Calculated properties

r²SCAN+rVV10 with HSE06 band edges run on α-tin monoxide, Ce_Sn defect (remark: a further charge may be stable; this method missed its lab check) finished: highest stable charge = 1 e, lowest stable charge = 0.00 e
r2SCAN run on Ga at the Mo/β-Si₃N₄ coincidence phase boundary, (110) plane of Mo against (0001) plane of β-Si₃N₄, solute at the most compressed of the Mo sites, 1.05 nm² of interface per solute, matching 15:2 surface unit cells, rotated 19.5°, Si₃N₄ at 3.6% and 1.5% strain (remark: not checked against measurements; an idealized interface, with no sites tried inside the Si3N4) finished: segregation energy from a substitutional site in bulk Mo (negative if bound) = 0.67 eV
TASK on r²SCAN geometries run on β-Ga2O3 (C2/m) with P on 4.17% of the Ga sites (1.6×10²¹ cm⁻³), periodic array of neutral dopants, site beside 4 O, at the undoped r2SCAN lattice, site symmetry m, no spin-orbit coupling (remark: not checked against measurements; another form is close in energy, and other methods may prefer it) finished: calculated mean energy of the P s level in the gap (above the valence band edge) = 2.85 eV, calculated bottom of the P s level in the gap (above the valence band edge) = 2.69 eV, calculated top of the P s level in the gap (above the valence band edge) = 2.90 eV, filling of the P s level in the gap = 100 %, share on P of the P s level in the gap = 35 %
r²SCAN+rVV10 run on calcium and tin co-doped GaN, hexagonal BN-like polymorph with planarity enforced, 8.33% and 8.33% of cation sites respectively, cell and ions relaxed to zero stress, single Ga₄₀Ca₄Sn₄N₄₈ SQS cell finished: mean Bader charge of Ga = 1.68 e, mean Bader charge of Ca = 1.43 e, mean Bader charge of Sn = 2.14 e, mean Bader charge of N = -1.70 e
r²SCAN ΔSCF on r²SCAN+rVV10 geometries run on Mo(110) (clean surface), C atom (bonded to H and 2 C, and to Mo of the surface; C-C 1.48 to 1.50 Å, C-surface Mo 2.15 Å) of intact adsorbed Mo(C6H6)2, areal coverage of 0.89 per square nanometer (remark: not checked against measurements; partly dissociated, with a bond stretched by over 18%) finished: core-level C 1s binding-energy shift (relative to C bonded to H, 2 C and Mo in gaseous Mo(C6H6)2, after adding the adsorbate-free surface's work function) = -1.77 eV, initial-state part of the C 1s shift (relative to C bonded to H, 2 C and Mo in gaseous Mo(C6H6)2, after adding the adsorbate-free surface's work function) = 0.59 eV, final-state (screening) part of the C 1s shift (relative to C bonded to H, 2 C and Mo in gaseous Mo(C6H6)2, after adding the adsorbate-free surface's work function) = -2.36 eV
HSE06 on r²SCAN geometries run on cubic hafnium carbide (HfC) in No. 225, nickel diffusing by the vacancy mechanism, substitutional on the Hf site, paired with V_Hf (remark: not checked against measurements; a lower path may be missing; a hybrid on so coarse a k-mesh is unreliable in a metal; activation energies built on it missed their lab check) finished: migration barrier (in all three dimensions) = 5.64 eV
RPBE on r²SCAN geometries run on tetragonal tungsten disilicide (WSi₂) in No. 139, Hf_Si defect, Δμi ≤ 0 and vacancy E_f ≥ 0 as the only bounds on the rich limits, no limits from other compounds (remark: not checked against measurements; may not be converged with the cell's size) finished: solution energy (W-rich, Hf from bulk Hf) = 1.48 eV, solution energy (Si-rich, Hf from bulk Hf) = 1.93 eV
rev-vdW-DF2 run on Ir(CH₂CHCH₂)₃* → Ir(CH₂CHCH₂)₂(CH₂CHCH)* + H* on Ir(211) precovered with 7.7 CO/nm², supercell area of 1.82 nm² (remark: this method missed its lab check on clean surfaces' barriers) finished: activation barrier from the adsorbed reactant = 0.74 eV, energy of the transition state less that on the clean surface, both relative to the gas = 3.59 eV
LAK with a full core hole on r²SCAN geometries run on amorphous indium-gallium oxide (3:1 In:Ga), O atom (neighbours Ga at 1.98 Å (which has 5 O), Ga at 2.03 Å (5 O), In at 2.22 Å (6 O), In at 2.24 Å (6 O)), quenched structure 7, no defects, broadening of 1 eV, energy axis shifted so the ZnO peak matches experiment (remark: such values missed their lab check; a learned potential made the glass) finished: onset of the O K-edge absorption (where the cross-section reaches 0.25 Mb) = 532.00 eV, centroid of the O K-edge absorption (over 528 to 548 eV) = 538.58 eV, peak energy of the O K-edge absorption (1st of 3 peaks) = 533.9 eV, peak energy of the O K-edge absorption (2nd of 3 peaks) = 536.3 eV, peak energy of the O K-edge absorption (3rd of 3 peaks) = 539.6 eV
LAK on r²SCAN geometries run on amorphous gallium-zinc oxide (2:1 Ga:Zn), O atom (bonded to 2 Ga and 1 Zn at 1.82 to 1.98 Å) (the higher in coupling of 2 such), quenched, defect-free, sample ID 3 (remark: such values missed their lab check; a learned potential made the glass) finished: quadrupole coupling C_Q of ¹⁷O = 4.90 MHz
r2SCAN run on antipolar orthorhombic (Pbca) HfO2 with La on 6.25% of the cation sites and Nb on 6.25% of the cation sites, clamped to the polar phase's (001) plane at -2% biaxial strain, in its own lowest orientation, one quasi-random Hf28La2Nb2O64 cell (remark: not checked against measurements) finished: shortest edge of the pseudocubic cell = 4.969 Å, middle edge of the pseudocubic cell = 5.171 Å, longest edge of the pseudocubic cell = 5.258 Å
r²SCAN+rVV10 run on hydroxyl-covered wurtzite ZnO(0001) bearing 5.6 μ-OH per nm², etch step *Zn + *OH + HF(g) + NH3(g) → *Zn-F + H2O(g) + NH3(g) (HF turning OH into H2O, with NH3 as the proton's relay), cell area 1.08 nm² (remark: the polar slab has an unscreened field; the saddle covers only a later part of the step) finished: O-Zn distance at the transition state (a bond that the reaction breaks, longest of 3) = 4.38 Å, lower bound on the transition state's imaginary frequency = 227 cm-1